[PBEsol at r2SCAN's lattice] cubic boron nitride, B self-interstitial (B_i), q = +1, D2d: average distance between the defect B atom and 2 neighboring N atoms = 1.429 Å